Calculated properties

1. Σ = 5 (310) symmetric tilt boundary about [001] in fcc copper decorated with substitutional selenium, one Se atom per 0.20 nm² of boundary, pulled along its normal at 0 K with the lateral lattice held, 40-site bicrystal 3.6 Å across at its narrowest with boundaries 12 Å apart, strain counted from the clean bicrystal's length: r2SCAN meta-GGA distance between the Cu-Cu neighbours that the load stretches most (at the highest stress) 3.55 Å, radius of the largest void, to the nearest nucleus (at the highest stress) 2.2 Å, largest lateral slip between neighbouring atoms (at the highest stress) 0.2 Å
2. elementary step CH2NH* → CHNH* + H* on the Al-terminated (110) surface of γ-TiAl: RPBE//rev-vdW-DF2 activation energy (Ea) relative to the adsorbed reactant state 0.31 eV, apparent activation energy relative to the gas-phase reactant -0.40 eV
3. gaseous RhCp(CO)(OH2)⁺, doublet, cation of: aqua(carbonyl)(cyclopentadienyl)rhodium: ωB97X-D3(BJ) vibrational zero-point energy 3.211 eV
4. monoclinic hafnium oxide [P21/c], vacancy–H complex (V_O–H_i), charge -1, at a 4-fold site of O, C1 symmetry, local vibrational mode: the 3rd highest of 3: r2SCAN meta-GGA (remark: may lie within the host's longitudinal optical band) KE(defect H)/KE(mode) 0.69, mode kinetic energy fraction on O at 2.22 Å from the defect's H 0.16, mode kinetic energy fraction on O at 2.39 Å from the defect's H 0.07
5. a Si dangling bond (backed by two Ge and one O) near the interface of HfO2/SiO2 on Si0.75Ge0.25(001) strained to Si, 0.4 Å into the Si0.75Ge0.25 from interface 4, the lower (001) face of Si0.75Ge0.25 against SiO2, total charge 0, reaction: among the atoms of Si-H + HCl, a step that breaks Si-H, O-H and Hf-Cl and forms Si-Cl and H-H: r2SCAN+rVV10 (remark: one path at one site in one model; the products have a lower arrangement; not checked against measurements) reaction energy, ΔE 1.14 eV
6. melt-quenched amorphous InGaZnO4 (quench rate 3 K/ps), Ga atom (bonded to 5 O; 2.93 Å from the defect) at an O vacancy holding one H (charge -1; as H on metal; the missing O was bonded to 2 Ga and 1 Zn; nearest metals Ga at 1.6 Å, Zn at 1.7 Å, Ga at 2.1 Å, Ga at 3.1 Å and Zn at 3.5 Å): r2SCAN meta-GGA (remark: such values missed their lab check; a learned potential made the glass; it may ionize in a larger cell; metals trap two of the electrons, and in HSE06 such forms are almost never as stable as charge +1) ⁷¹Ga NMR quadrupolar coupling parameter C_Q -18.8 MHz, asymmetry parameter of the nuclear quadrupole interaction 0.51
7. orthorhombic antipolar Hf0.5Zr0.5O2 (space group No. 61, Pbca) containing silicon on 6.25% of its cation sites, clamped to the polar phase's (001) plane at +2% biaxial strain, in its own lowest orientation, one quasi-random Hf15Zr15Si2O64 cell: r2SCAN+rVV10 average effective coordination number of Si 3.9, mean bond length around Si 1.677 Å, average effective coordination number of Hf 6.7, mean bond length around Hf 2.145 Å, average effective coordination number of Zr 6.6, mean bond length around Zr 2.156 Å
8. amorphous In-Ga-Zn oxide (In:Ga:Zn = 2:1:2), O atom (bonded to 2 Ga and 1 Zn at 1.86 to 1.99 Å), defect-free, quenched sample 1: r2SCAN meta-GGA (remark: such values missed their lab check; a learned potential made the glass; the sign means little, as η is near 1) C_Q(¹⁷O) 3.97 MHz, asymmetry parameter of the nuclear quadrupole interaction 0.91